tetragonal ordered BaZn₃.₅Cd₀.₅ [P-4m2] / DFT-r2SCAN / density of electronic states g(E) within roughly 0.2 eV on either side of the Fermi level 0.672 states/eV per atom
hexagonal Sc₄GaC₂Pb [P-6m2] / BEEF-vdW / density of electronic states g(E) within roughly 0.2 eV on either side of the Fermi level 0.330 states/eV per atom
trigonal TiPtSe₂Te₂ [P3m1] / PBEsol+SOC / density of electronic states g(E) within roughly 0.2 eV on either side of the Fermi level 0.414 states/eV per atom
tetragonal Pd₈Te [I4/mmm] / DFT-HSE06 / density of electronic states g(E) within roughly 0.2 eV on either side of the Fermi level 0.614 states/eV per atom
tetragonal Au₄Ag [I4/m] / SCAN / density of electronic states g(E) within roughly 0.2 eV on either side of the Fermi level 0.264 states/eV per atom
trigonal Zr₂C [P-3m1] / OFR2 / density of electronic states g(E) within roughly 0.2 eV on either side of the Fermi level 0.670 states/eV per atom / mean Fermi speed 3.029 10⁵ m/s
orthorhombic BaLa₂Hg₄ [Immm] / DFT-r2SCAN / density of electronic states g(E) within roughly 0.2 eV on either side of the Fermi level 0.900 states/eV per atom
orthorhombic Sn₃Si₆C [Imm2], (001) in-plane biaxial strain of +1%, no out-of-plane cell relaxation / WC (remark: doubtful: the k-mesh, or the interpolation on it, may be too coarse) / density of electronic states g(E) within roughly 0.2 eV on either side of the Fermi level 0.132 states/eV per atom